DFT results

crystal	method	remark	result
Sc/diamond (111) interface	r2SCAN with HSE06 band edges	this method failed its lab check	n-SBH 3.94 eV; p-SBH 1.35 eV
HfN/Ge (110) interface	r2SCAN with HSE06 band edges	this method failed its lab check	n-SBH 0.82 eV; p-SBH -0.16 eV
Er2Pt on α-Ga2O3(0001)	r2SCAN with HSE06 band edges	this method failed its lab check; 4f levels left out	n-SBH -0.02 eV; p-SBH 4.64 eV
HfNi2Ga/CdTe (001) interface	r2SCAN with HSE06 band edges	this method failed its lab check	n-SBH 0.48 eV; p-SBH 0.77 eV
IrSi on ZnTe(001)	r2SCAN with HSE06 band edges	this method failed a lab check: a barrier's change between two contacts on one III–V crystal; this method failed a lab check: a barrier's change between two nitrides or other such compounds on Si or Ge	n-SBH 1.00 eV; p-SBH 0.96 eV
Pd (001)/LaAlO3 (10−14) stack	r2SCAN+rVV10 with HSE06 band edges	-	n-SBH 2.22 eV
ErAu2/GaN (000-1) interface	r2SCAN with HSE06 band edges	this method failed its lab check; 4f levels left out	n-SBH 1.17 eV; p-SBH 1.98 eV
TaNi2Ga on c-BN(110)	r2SCAN with HSE06 band edges	this method failed its lab check	n-SBH 3.02 eV; p-SBH 2.76 eV